DFT results

Formula, Case, Theory, Remark, Result
amorphous InGaZnO₄ quenched at 270 K/ps, "O atom (bonded to 1 In, 2 Ga and 1 Zn; 3.12 Å from the defect) at an O vacancy holding one H (charge -1; as H on metal; the missing O was bonded to 1 In, 1 Ga and 1 Zn; nearest metals Zn at 1.5 Å, Ga at 2.0 Å, In at 2.8 Å, In at 3.2 Å and Ga at 3.3 Å)", r2SCAN, "such values missed their lab check; a learned potential made the glass; it may ionize in a larger cell; metals trap two of the electrons, and in HSE06 such forms are almost never as stable as charge +1; the sign means little, as η is near 1", ¹⁷O quadrupole coupling C_Q (eQV_zz/h) 2.13 MHz; EFG asymmetry parameter η 0.91
"indium zinc oxide (amorphous, 1 In per 5 Zn)", "O atom (bonded to 1 In and 3 Zn; to 4 Zn without the defect; 3.00 Å from the defect) at interstitial H (charge -1; as a hydroxyl; nearest metals Zn at 2.4 Å, Zn at 2.5 Å, Zn at 2.5 Å, Zn at 2.6 Å and Zn at 2.7 Å)", HSE06 on r2SCAN geometries, "such values missed their lab check; a learned potential made the glass; metals trap two of the electrons, and in HSE06 such forms are almost never as stable as charge +1; includes a lasting rearrangement of the glass", ¹⁷O quadrupole coupling C_Q (eQV_zz/h) -1.17 MHz